DFT results

formula; case; method; remark; result
a free-standing (111) film of 5 cation layers cut from polar orthorhombic (Pca21) HfO2; polar axis c, at -1.5% biaxial strain, bare; r²SCAN on r²SCAN+rVV10 geometries; not checked against measurements; "energy of the equally strained parent crystal relative to the unstrained bulk monoclinic (P21/c) phase 88.7 meV per cation; vacuum level offset ΔE_vac (positive polar face minus negative polar face) -2.46 eV"
free-standing (110) slab of tetragonal (P42/nmc) Hf0.5Zr0.5O2 with 6 cation layers; Miller indices referred to a 3.6 × 3.6 × 5.2 Å cell, alternating Hf and Zr planes, under -1.5% biaxial strain, clean surfaces; LDA on r²SCAN+rVV10 geometries; not checked against measurements; energy of the equally strained parent crystal relative to the unstrained bulk monoclinic (P21/c) phase 74.3 meV per cation
free-standing cubic (P-43m) ZrO2(111) slab with 5 cation layers; at -3% biaxial strain, bare, held to its symmetry; one-shot HSE06 on r²SCAN+rVV10 orbitals and geometries; not checked against measurements; energy of the equally strained parent crystal relative to the unstrained bulk monoclinic (P21/c) phase 169.4 meV per cation